We ran DFT-r2SCAN on Rb₂Zr₉Ru₁₂Al₅Sb₂ [P4̄m2] and found that its magnetic moment is 0.00 Bohr magnetons per atom.
We ran DFT-r2SCAN on Zn3Si7P6 [I-43m] and found that its magnetic moment is 0.00 Bohr magnetons per atom.
We ran optB86b-vdW on IrPtSn2 [P-3m1] and found that its magnetic moment is 0.00 Bohr magnetons per atom.
When the Ba-Ir-Zn compound BaIrZn₃ [Imma] is calculated with DFT-r2SCAN, the magnetic moment is 0.00 Bohr magnetons per atom.